Crystal	Symmetry	Functional	Result
BaBeTiO4	P63	DFT-HSE06	calculated minimum direct energy gap 6.01 eV
Na3Mn4Pd8O24	C2/m	r²SCAN+U	density ρ 4.78 g cm⁻³; E$_{hull}$ (compound itself excluded from the hull) 53 meV/atom
LiAl2SbO6	R3	DFT-r2SCAN	calculated minimum direct energy gap 4.58 eV
Y2Fe2ZnSi3	Amm2	DFT-r2SCAN	volume per atom 17.0 Å³/atom